Compound  Symmetry  System  Functional  Remark  Result
Ni$_2$CuIn$_2$  P3m1  -  HSE06  -  calculated band gap 0.00 eV
Cu3Al2  R-3m  (10-11) surface, 9.3 Å film  AM05  doubtful  density of states within about 0.2 eV of the Fermi level 0.324 states/eV per atom
Mg$_2$La$_3$C  P2/m  -  PBEsol  doubtful: the average over energy may be far from the value at the Fermi level itself, and can even change the other way  density of states within about 0.4 eV of the Fermi level 0.857 states/eV per atom
Fe8Al3  R-3m  -  r2SCAN  -  net magnetic moment 1.68 μB per atom